compound	system	method	remark	result
isolated slab with 6 metal-atom layers built from bulk P21/c HfO$_2$ in the (001) orientation	bare slab subjected to a biaxial strain of -1.5%	one-shot HSE06 on r2SCAN+rVV10 orbitals and geometries	not checked against measurements; the k-mesh can miss a band edge	bulk-referenced electron affinity (average of the two surfaces) 2.88 eV
polar o-phase (Pca21) ZrO$_2$ (001) film with 6 layers of metal ions and vacuum on both sides	bulk P ∥ c, 1×2 cell, 2 × [OH⁻(ads) on the +P face, H⁺(ads) on the −P face] per 53 Å² cell	r2SCAN+rVV10	not checked against measurements; sensitive to the arrangement of H; the k-mesh can miss a band edge	bulk-referenced electron affinity (positive polarization face) 2.36 eV; E$_{vac}$ − E$_{CBM}$(bulk) at the negative polar face 1.44 eV
freestanding Hf$_{0.5}$Zr$_{0.5}$O$_2$ membrane with (112) faces and 8 cation layers, derived from the tetragonal P42/nmc polymorph	indexed on a 3.6 × 3.6 × 5.2 Å cell, Hf and Zr in alternate planes, with 1 × (3 O replaced by 2 N) on each face per 37 Å² cell	r2SCAN+rVV10	not checked against measurements; it may have no barrier to the lower form; only metastable; the k-mesh can miss a band edge	E$_{vac}$ − E$_{CBM}$(bulk) at the surface with the higher vacuum level 1.48 eV; electron affinity from the bulk CBM at the surface with the lower vacuum level 1.41 eV